DD-PBE0 on HSE06 geometries run on C (carbon) [Fd-3m, cubic], Ga at a substitutional site, charge 0, spin 1/2, about C3v symmetry, nucleus: C with 4 C at 1.52 to 1.55 Å, 5.29 Å from the atom with the most spin, mean of 3 alike finished: ¹³C Fermi contact term a = 2.85 MHz, b(¹³C) (where A∥ = a + 2b) = 1.27 MHz, local spin population from Voronoi analysis = 0.008 electrons
DFT-HSE06 run on 4H-silicon carbide, defect pair of a substitutional vanadium impurity at the Si site and H at an interstitial site, 4H polytype, charge -2, spin 1, on the quasi-cubic site of Si, about Cs symmetry, nucleus: C with 3 Si at 1.82 to 1.84 Å and 1 V at 2.07 Å, 2.07 Å from the atom with the most spin finished: ¹³C Fermi contact term a = -12.3 MHz, b(¹³C) (where A∥ = a + 2b) = 0.39 MHz, local spin population from Voronoi analysis = -0.001 electrons, site-projected net spin of s character (PAW sphere) = -0.004 electrons, atomic p spin population ρ_p (PAW sphere) = -0.016 electrons
PBEsol on HSE06 geometries run on 2H-aluminum nitride, defect pair of a substitutional C impurity at the N site and a substitutional Zr impurity at the Al site, charge -1, spin 1/2, about Cs symmetry, nucleus: C with 3 Al at 1.89 to 1.91 Å and 1 Zr at 2.14 Å, part of the defect, 2.14 Å from the atom with the most spin (remark: rough, as it's sensitive to the k-mesh) finished: ¹³C Fermi contact term a = -2.36 MHz, b(¹³C) (where A∥ = a + 2b) = 1.51 MHz
DFT-HSE06 run on HfZrO4 (HZO) [Pc, monoclinic], defect pair of a substitutional C impurity at the O site and a substitutional Mg impurity at the Hf site, polar orthorhombic phase, Hf and Zr in alternate (001) planes, charge +1, spin 1/2, on the O site with 2 Hf and 1 Zr at a mean 2.11 Å, about C1 symmetry, nucleus: C with 2 O at 1.38 to 1.41 Å, 1 Mg at 2.23 Å and 1 Hf at 2.26 Å, part of the defect and with the most spin (remark: this charge is never the stable one) finished: ¹³C Fermi contact term a = 71.8 MHz, b(¹³C) (where A∥ = a + 2b) = 61.1 MHz, local spin population from Voronoi analysis = 0.569 electrons, site-projected net spin of s character (PAW sphere) = 0.020 electrons, atomic p spin population ρ_p (PAW sphere) = 0.303 electrons